DFT results

[r2SCAN] ε-FeSi-type NiSi: length of lattice vector a = 4.465 Å, volumetric mass density = 6.477 g cm⁻³, avg. NN distance r_NN = 2.334 Å; vs experiment: NiSi (B31 (MnP type), Pnma): density = 5.86 g/cm³
[PBE] LuScTa2O8 [P2], +0.8% biaxial strain in the (001) plane: length of lattice vector a = 4.959 Å, b-axis lattice constant = 5.822 Å, c lattice constant = 5.168 Å, volumetric mass density = 7.905 g cm⁻³, avg. NN distance r_NN = 1.978 Å, minimum first-shell coordination distance d_min of O = 1.906 Å
[PBEsol] CoPt2Ni [P3m1], +1.5% biaxial strain in the (0001) plane: length of lattice vector a = 2.704 Å, c lattice constant = 8.406 Å, volumetric mass density = 15.84 g cm⁻³, avg. NN distance r_NN = 2.501 Å, minimum first-shell coordination distance d_min of Pt = 2.587 Å, first-shell Pt bond distance (max.) = 2.880 Å
[PBEsol] monoclinic Sc2Ti2O7 [#12], +0.75% [100] uniaxial strain: length of lattice vector a = 6.391 Å, b-axis lattice constant = 8.835 Å, c lattice constant = 5.154 Å, volumetric mass density = 3.450 g cm⁻³, avg. NN distance r_NN = 1.872 Å, minimum first-shell coordination distance d_min of Sc = 2.046 Å